{"formula": "aqueous cleavage of the Si-O bond of Si(OH)2-O in the ring Si(OH)2O(SiH2O)2 (a cluster model of strained SiO2) by water (helped by H3PO4)", "case": "1 M etchant, 3 more waters treated explicitly, associative channel", "xc": "r2SCAN-D4/SMD//B3LYP-D4", "remark": "this method missed its lab check", "Gibbs energy barrier at 25 °C (largest rise from the reactants or any minimum reached first) [kJ/mol]": 67.7, "log10 of the Eyring rate per bond in s⁻¹ (25 °C, 1 mol/L of etchant)": 0.9}
{"formula": "Σ25 (430)[001] symmetric tilt grain boundary in CsCl-type RuAl", "xc": "RPBE", "remark": "not checked against measurements; may depend on the cell's size", "work of separation [J/m²]": 3.10}
{"formula": "elementary step *SiCl2F → *SiClF + *Cl on the Ni/Si-terminated (010) facet of NiSi in the cell setting with b < a < c", "xc": "rev-vdW-DF2", "Si-Cl distance in the transition state (breaking bond) [Å]": 2.72, "magnitude of the transition state's imaginary frequency (rigid slab) [cm-1]": 78, "net Bader charge on the adsorbate in the transition state [e]": -0.66, "zero-point correction to the forward barrier [eV]": -0.02}
{"formula": "single P atom adsorbed on clean InP(110)", "xc": "rev-vdW-DF2", "remark": "not checked against measurements", "adsorption energy from the free atom (negative if bound) [eV]": -2.432}
{"formula": "wurtzite cadmium(II) selenide", "sg": "P63mc, #186", "case": "Hf_{Cd}", "xc": "r2SCAN+rVV10 with HSE06 band edges", "remark": "a further charge may be stable", "highest stable charge [e]": 2, "lowest stable charge [e]": 0.00}
{"formula": "bond-breaking step CO2* → CO* + O* on oxygen-precovered rhodium (111), 9.9 O nm⁻²", "case": "A = 1.01 nm²", "xc": "optB88-vdW//rev-vdW-DF2", "remark": "not checked against measurements; the layer rearranges into a higher form than its reference, and a lower one may exist; the search may have missed a lower arrangement of the layer", "reaction energy (each species adsorbed separately) [eV]": 1.46}
{"formula": "Al2Ca", "sg": "Fd-3m, #227", "case": "Al_{i}, Al–Al dumbbell centered on the Al lattice site, lowest-energy dumbbell identified", "xc": "DFT-r2SCAN", "relaxation volume (96-site supercell) [Å³]": 33.9}
{"formula": "reduced-density amorphous SiO2", "case": "one Xe atom, at the bottleneck of one simulation cell, within a ring of 10 Si and 10 O, centered 2.88 Å from the nearest atom of the unperturbed glass, shortest contact Xe···O 3.08 Å", "xc": "rev-vdW-DF2 on r2SCAN+rVV10 geometries", "remark": "not checked against measurements; the glass is a bond-switching model; the top is approximate, as no saddle converged", "barrier to permeation (highest point of the easiest path through the glass, relative to the free gas) [eV]": 0.31, "barrier to diffusion (highest point of the easiest path through the glass, relative to the lowest site) [eV]": 0.67}
{"formula": "beta-Si3N4", "sg": "P63/m", "case": "Sb on N's site, charge +2, on the N site with 3 Si at 1.73 Å, atom: Sb with 5 N at 2.33 to 3.00 Å and 3 Si at 2.36 Å, part of the defect", "xc": "HSE06 ΔSCF on r2SCAN geometries", "remark": "such values missed their lab check, which had only other elements", "core-level Sb 3d binding-energy shift (relative to Sb on Si's site at charge +1) [eV]": -1.90}
{"formula": "an extra Ga atom in amorphous Si3N4", "case": "charge +3, Fermi level at mid-gap, mean over cells' lowest sites", "xc": "r2SCAN+rVV10 on r2SCAN geometries", "remark": "not checked against measurements; a learned potential made the glass; the guest binds to a flaw of the glass in some cells", "solution energy (against bulk Ga) [eV]": 2.93, "solution energy (against a free Ga atom) [eV]": -0.10}
{"formula": "70° (1 0 1)/(-5 -1 -2) asymmetric grain boundary in Os2Al3-type Ru2Al3", "xc": "LAK + Landauer transport", "remark": "the same calculation in r2SCAN missed its lab check on pure metals' clean boundaries; a form of nearly equal energy has another resistance", "specific resistance [fΩ m²]": 3.08, "mean electron reflection probability (incident from the (1 0 1) grain) [%]": 59.2, "mean electron reflection probability (incident from the (-5 -1 -2) grain) [%]": 60.4, "Landauer conductance per area [×10¹⁵ S/m²]": 0.1941}
{"formula": "zinc-blende ZnSe", "sg": "F-43m", "case": "interstitial O", "xc": "DFT-r2SCAN", "distance from the O atom to its nearest neighbour, Se (charge 0) [Å]": 1.80}
{"formula": "elemental silicon (Si)", "sg": "Fd-3m, #227", "case": "ordered alloy with Te substituting for 1 of 16 Si atoms, cell formula Si15Te, SG F-43m, charge 0, shear plane (111), shear direction [11-2], other σ_ij = 0", "xc": "DFT-r2SCAN", "strain normal to the plane (at 1.4% shear strain) [%]": 0.0, "strain normal to the plane (at 3.5% shear strain) [%]": 0.1, "strain normal to the plane (at 7% shear strain) [%]": 0.4, "strain normal to the plane (at 8.8% shear strain) [%]": 0.5, "strain normal to the plane (at 10.5% shear strain) [%]": 0.6, "strain normal to the plane (at 14% shear strain) [%]": 0.9}
{"formula": "ordered Hf0.5Zr0.5O2", "sg": "Pc, #7", "case": "Ga_{Hf}, polar orthorhombic phase, Hf and Zr in alternate (001) planes, charge 0, spin 1/2, about C1 symmetry, nucleus: Zr with 7 O at 2.01 to 2.36 Å, 2.36 Å from the atom with the most spin", "xc": "r2SCAN on HSE06 geometries", "remark": "a lower, rearranged state exists; the isotropic part lacks core polarization; in a test radical the isotropic part was over 25% off the all-electron value", "axial ⁹¹Zr hyperfine coupling b (A∥ = a + 2b) [MHz]": 0.27}
{"formula": "Sb in place of one Ti atom 4.7 Å below the Si-terminated C54-TiSi2(111) surface", "case": "axes a < b < c", "xc": "r2SCAN+rVV10 on rescaled rev-vdW-DF2 geometries", "remark": "the same calculation in rev-vdW-DF2 missed its lab check on pure metals; the clean surface is partly reconstructed", "substitution energy (Sb taken from gaseous SbH3 minus 3/2 H2, Ti returned to solid Ti) [eV]": 4.07}
{"formula": "H-terminated Si(001)-(2×1) apart from the reaction site, with one C atom in the nearest equivalent top-layer site not bonded to the reaction site", "case": "reaction SiH2Cl2(g) → SiH2Cl* + Cl* (dissociative adsorption) at the two atoms of one dimer (bare Si and bare Si), surface supercell of 2.36 nm²", "xc": "rev-vdW-DF2//r2SCAN+rVV10", "remark": "r2SCAN+rVV10 missed its lab check on barriers", "activation barrier (from the adsorbed state) [eV]": 0.15, "transition-state energy (relative to the separated reactants) [eV]": -0.29, "reverse barrier [eV]": 1.95, "overall barrier (largest rise from any state to a later one) [eV]": 0.15}